Computed values

We ran r²SCAN on an O atom (bonded to 2 In and 2 Zn; 2.65 Å from the defect) at interstitial H (charge +1; as a hydroxyl; nearest metals Ga at 2.4 Å, Zn at 2.5 Å, Zn at 2.7 Å, Zn at 2.8 Å and Ga at 2.9 Å) in am-InGaZnO4 (remark: such values missed their lab check; a learned potential made the glass; includes a lasting rearrangement of the glass; the sign means little, as η is near 1) and found that its quadrupole coupling C_Q of ¹⁷O is -2.70 MHz and its field-gradient asymmetry η is 0.97.